According to DFT (PBEsol), Pb$_2$NiWO$_6$ in Fm$\bar{3}$m (+1% strain applied along the [001] axis) has a volume of 12.3 Å³ per atom. At the DFT (PBE) level, Sn3Si5 in R3m (on the lattice of Ge3Si5) shows an electronic density of states near the Fermi level (within about 0.2 eV) of 0.091 states/eV per atom. At the DFT (PBE) level, CaFCl in P4/nmm (on the lattice of SrFCl) shows a calculated min. direct gap of 5.187 eV. At the r2SCAN meta-GGA level, fcc Ni shows a ρ$_{calc}$ of 9.248 g/cm3, an average nearest-neighbor distance of 2.461 Å, a cell length a of 3.480 Å and a ⟨d$_{NN}$⟩ (Ni site, 12-fold coordination) of 2.461 Å. When it is measured, the density is 8.9 g/cm³ (fcc, 298 K) and a = 3.52 Å. According to PET-OMAD-S (machine-learned potential), Ti3VWC5 in R3m has a softest optical mode frequency at q = 0 (negative if unstable) of 91.87 cm-1. At the r2SCAN meta-GGA level, LuScSi$_2$O$_7$ in C2 (sheared by +3.6% between the [010] and [001] axes) shows an average electron effective mass of 2.24 m0. At the DFT (PBE) level, Hf2SrBaO6 in P4/mmm (-1% uniaxial strain along [001]) shows an average electron effective mass of 0.46 m0. At the DFT (PBEsol) level, LaFeO$_3$ in Pm$\bar{3}$m (lattice parameters set to LaAlO$_3$ values) shows an electronic density of states near the Fermi level (within about 0.2 eV) of 0.489 states/eV per atom, a degree of spin polarisation around E$_F$ of -66.06 % and a max. atomic spin moment m$_s$ of 2.257 Bohr magnetons. When unstrained LaFeO3 (Pnma) is measured, the ordered moment is 4.6 μB (for Fe). According to MS2, Zr$_3$Si$_5$C$_8$ in P$\bar{4}$ has a volume of 12.4 Å³ per atom. According to PET-OMat-S (machine-learned potential), CoCu in P3m1 (+1% biaxial strain in the (0001) plane, other dimensions held) has an E(ε) − E(0) of 2.765 meV/atom and a ⟨σ$_∥$⟩ (tension positive) of 3.800 GPa. At the LDA (VWN) level, LaMnCo in Imma (-1.5% (001) biaxial strain) shows a net spin moment of 1.00 Bohr magnetons per atom. At the MACE-MPA-0 (machine-learned potential) level, tetragonal Sr2RuSnO6 in P4/mmm shows a second-order elastic constant C$_{44}$ of 63.30 GPa, a ν$_H$ of 0.300, a speed of sound (longitudinal, polycrystalline) of 6.305 km s⁻¹, a polycrystalline shear wave velocity of 3.372 km s⁻¹ and an elastic Debye temperature θ$_D$ of 473.1 K. At the LAK level, BaPbRu$_2$O$_6$ in P4/nbm shows an electronic density of states near the Fermi level (within about 0.4 eV) of 0.296 states/eV per atom, a degree of spin polarisation around E$_F$ of -65.82 % and a max. atomic spin moment m$_s$ of 1.420 Bohr magnetons. At the LDA+U level, cubic PbZrO$_3$ in Pm$\bar{3}$m shows a calculated bandgap energy of 2.31 eV. According to PET-OMat-S (machine-learned potential), Cu$_4$CdMgSn$_2$S$_8$ in P$\bar{4}$2m has a G$_H$ of 24.15 GPa, a VRH Young's modulus of 64.27 GPa, a second-order elastic constant C$_{11}$ of 83.33 GPa, a second-order elastic constant C$_{12}$ of 56.12 GPa, a second-order elastic constant C$_{13}$ of 52.37 GPa and a second-order elastic constant C$_{33}$ of 80.76 GPa. At the SevenNet-l3i5 (machine-learned potential) level, Ge3Si11 in R3m (-1% uniaxial strain along [0001]) shows a volume of 21.0 Å³ per atom. At the PBE+D3(BJ) level, CdI2-type HfS$_2$ (+1% (0001) biaxial strain) shows a softest optical mode frequency at q = 0 (negative if unstable) of 154.5 cm-1. At the PET-OMat-S (machine-learned potential) level, In3P2As in C222 shows a bulk modulus of 54 GPa. At the PET-OMat-S (machine-learned potential) level, WMoN$_2$ in P$\bar{3}$m1 (-2% (0001) biaxial strain) shows an E(ε) − E(0) of 18.08 meV/atom and a ⟨σ$_∥$⟩ (tension positive) of -14.73 GPa. According to DFT (PBEsol), RuCo$_6$Ni in Pm (remark: doubtful) has an electronic density of states near the Fermi level (within about 0.2 eV) of 1.359 states/eV per atom. According to HSEsol, a sheet of CaZnCl4 has a calculated min. direct gap of 5.840 eV. At the PET-OMat-S (machine-learned potential) level, Ti$_3$Pt$_2$NiGe$_3$ in I$\bar{4}$m2 (+1.2% (001) biaxial strain) shows an E(ε) − E(0) of 2.898 meV/atom and a ⟨σ$_∥$⟩ (tension positive) of 2.263 GPa. At the DFT (PBE) level, IrNi$_3$Si$_2$ in P$\bar{3}$m1 shows an enthalpy of formation of -0.51 eV per atom. According to r2SCAN meta-GGA, Ti$_2$NbCo$_9$ in Cmmm (+2.4% strain applied along the [100] axis) has an electronic density of states near the Fermi level (within about 0.4 eV) of 1.093 states/eV per atom, an E(ε) − E(0) of 6.339 meV/atom and a σ$_{uniaxial}$ (tensile > 0) of 7.687 GPa. At the RPBE level, Ca$_2$BiNbO$_6$ in P4/mmm shows a calculated bandgap energy of 0.00 eV. At the LAK level, Na$_2$SnWO$_6$ in R$\bar{3}$ shows an enthalpy of formation of -2.24 eV per atom. At the r2SCAN meta-GGA level, La3Ti2N3O4 in I-4m2 shows an enthalpy of formation of -2.78 eV per atom. At the r2SCAN+rVV10 level, PbAl$_2$B$_2$O$_7$ in R32 shows a calculated min. direct gap of 5.231 eV. According to GFN1-xTB (tight binding), In$_3$Al$_4$P$_4$As$_3$ in R3m has a volume of 23.3 Å³ per atom. According to DFT (PBE), Pb2HfZrO6 in I4/m has a volume of 14.3 Å³ per atom. At the DFT (PBE) level, HfSnS4 in Cmmm (at 1 GPa) shows a longest Sn–neighbour distance in the first coordination sphere of 2.666 Å and a relative volume variation of -1.353 %. According to HSE06@PBE, α-B (-0.75% strain applied along the [1$\bar{1}$00] axis) has a calculated min. direct gap of 2.410 eV. Measurements on B (amorphous) find a smallest direct gap of 2.08 eV (298 K, onset of direct absorption, tentative assignment, 0.37 um film, optical absorption).